{"compound": "KCaScF₆", "space_group": "Imma, orthorhombic", "system": "spin polarization neglected", "method": "r2SCAN", "density ρ [g/cm3]": 2.25, "atomisation energy per atom [eV per atom]": 5.31}
{"compound": "SrCaCo2O5", "space_group": "Pmc21", "method": "r2SCAN", "density ρ [g/cm3]": 4.82, "signed distance to the hull of all other phases (positive above) [meV atom⁻¹]": 69, "atomisation energy per atom [eV per atom]": 5.18}
{"compound": "copper indium telluride", "space_group": "Pna2₁, orthorhombic", "method": "PBE", "density ρ [g/cm3]": 5.75, "signed distance to the hull of all other phases (positive above) [meV atom⁻¹]": 10, "atomisation energy per atom [eV per atom]": 2.93, "density of states at the Fermi level [per eV per atom]": 0.004, "experiment": "CuInTe2 (I-42d): cohesive energy 2.78 eV per atom (heat of atomization); CuInTe2 (chalcopyrite, I-42d): density 6.1 g/cm³"}
{"compound": "Ta₂NiB₂", "space_group": "Immm, orthorhombic", "method": "r2SCAN", "density ρ [g/cm3]": 13.36, "atomisation energy per atom [eV per atom]": 7.32, "density of states at the Fermi level [per eV per atom]": 0.42}
{"compound": "LuMnCo₄", "space_group": "P6₃mc, hexagonal", "method": "r2SCAN", "density ρ [g/cm3]": 9.55, "signed distance to the hull of all other phases (positive above) [meV atom⁻¹]": -28, "atomisation energy per atom [eV per atom]": 4.60, "density of states at the Fermi level [per eV per atom]": 0.75}
{"compound": "Ho₂Pd₃Sb₂", "space_group": "P-4m2, tetragonal", "method": "r2SCAN", "density ρ [g/cm3]": 10.07, "density of states at the Fermi level [per eV per atom]": 0.165}
{"compound": "Tl2CoF4", "space_group": "C2/m", "method": "r2SCAN+U", "density ρ [g/cm3]": 7.70, "signed distance to the hull of all other phases (positive above) [meV atom⁻¹]": -2}
{"compound": "MnFeCoNi₅", "space_group": "Pmmm, orthorhombic", "method": "r2SCAN", "density ρ [g/cm3]": 8.74, "signed distance to the hull of all other phases (positive above) [meV atom⁻¹]": 28, "atomisation energy per atom [eV per atom]": 4.63, "density of states at the Fermi level [per eV per atom]": 0.46}
{"compound": "CsYMnSe₃", "space_group": "Cmcm, orthorhombic", "method": "r2SCAN+rVV10", "density ρ [g/cm3]": 4.71, "signed distance to the hull of all other phases (positive above) [meV atom⁻¹]": -8, "atomisation energy per atom [eV per atom]": 4.48}
{"compound": "Gd3Mg5Tl4", "space_group": "P2/m", "method": "LDA", "density ρ [g/cm3]": 8.30, "density of states at the Fermi level [per eV per atom]": 0.58}
{"compound": "Cr₆Be₇", "space_group": "R-3m, rhombohedral", "method": "PBE", "density ρ [g/cm3]": 5.09, "signed distance to the hull of all other phases (positive above) [meV atom⁻¹]": 48, "atomisation energy per atom [eV per atom]": 4.05, "density of states at the Fermi level [per eV per atom]": 0.53}
{"compound": "Li3Yb3Sb2As", "space_group": "P-62m", "method": "r2SCAN", "density ρ [g/cm3]": 6.85, "signed distance to the hull of all other phases (positive above) [meV atom⁻¹]": 21, "atomisation energy per atom [eV per atom]": 3.17, "density of states at the Fermi level [per eV per atom]": 0.11}
{"compound": "Li₂Sr₄Mg₆N₇", "space_group": "P-3m1, trigonal", "method": "r2SCAN+rVV10", "density ρ [g/cm3]": 3.44, "atomisation energy per atom [eV per atom]": 3.68, "density of states at the Fermi level [per eV per atom]": 0.07}
{"compound": "Li₈SnAs", "space_group": "R-3m, rhombohedral", "method": "PBE", "density ρ [g/cm3]": 2.41, "atomisation energy per atom [eV per atom]": 2.33, "density of states at the Fermi level [per eV per atom]": 0.17}
{"compound": "PbO2", "space_group": "P-62c", "method": "PBE", "density ρ [g/cm3]": 8.80, "signed distance to the hull of all other phases (positive above) [meV atom⁻¹]": 144, "atomisation energy per atom [eV per atom]": 3.71, "experiment": "PbO2 (P42/mnm): cohesive energy 232 kcal/mol; PbO2 (plattnerite, P42/mnm): density 9.375 g/cm³ (given as specific gravity)"}
{"compound": "thallium(I) telluride", "space_group": "R-3m, rhombohedral", "method": "r2SCAN+rVV10", "density ρ [g/cm3]": 8.11, "atomisation energy per atom [eV per atom]": 2.68, "density of states at the Fermi level [per eV per atom]": 0.04, "experiment": "Tl2Te (C2/c): cohesive energy 2.22 eV per atom (heats of formation)"}
{"compound": "rubidium strontium fluoride", "space_group": "P2₁/m, monoclinic", "method": "r2SCAN", "density ρ [g/cm3]": 3.47, "atomisation energy per atom [eV per atom]": 4.65}
{"compound": "zinc molybdate", "space_group": "P-43m, cubic", "method": "r2SCAN+D4", "density ρ [g/cm3]": 4.82, "signed distance to the hull of all other phases (positive above) [meV atom⁻¹]": 73, "experiment": "ZnMoO4 (P-1): density 4.34 g/cm³"}
{"compound": "Mg7Zr3As4Se6", "space_group": "R3m", "system": "no spin", "method": "r2SCAN+rVV10", "density ρ [g/cm3]": 4.98, "atomisation energy per atom [eV per atom]": 4.30, "density of states at the Fermi level [per eV per atom]": 0.073}
{"compound": "TiTeSe", "space_group": "P3m1, trigonal", "method": "r2SCAN+D4", "density ρ [g/cm3]": 5.61, "signed distance to the hull of all other phases (positive above) [meV atom⁻¹]": -9, "density of states at the Fermi level [per eV per atom]": 0.33, "experiment": "TiTeSe (CdI2 type, P-3m1): density 5.79 g/cm³ (X-ray diffraction)"}
{"compound": "LuMgPb", "space_group": "P-62m, hexagonal", "system": "spin polarization neglected", "method": "r2SCAN", "density ρ [g/cm3]": 8.92, "atomisation energy per atom [eV per atom]": 3.29, "density of states at the Fermi level [per eV per atom]": 0.906}
{"compound": "ZrAsTe", "space_group": "Immm, orthorhombic", "method": "r2SCAN+rVV10", "density ρ [g/cm3]": 6.85, "signed distance to the hull of all other phases (positive above) [meV atom⁻¹]": -13, "atomisation energy per atom [eV per atom]": 4.89, "density of states at the Fermi level [per eV per atom]": 0.11}
{"compound": "Ho₃Au₂", "space_group": "P4/mbm, tetragonal", "method": "r2SCAN", "density ρ [g/cm3]": 12.06, "signed distance to the hull of all other phases (positive above) [meV atom⁻¹]": 49, "density of states at the Fermi level [per eV per atom]": 1.08}
{"compound": "wurtz-stannite AgCd₂GaS₄", "method": "r2SCAN", "density ρ [g/cm3]": 4.69, "signed distance to the hull of all other phases (positive above) [meV atom⁻¹]": -1, "atomisation energy per atom [eV per atom]": 3.18, "experiment": "density 4.7557 g/cm³ (orthorhombic, X-ray density)"}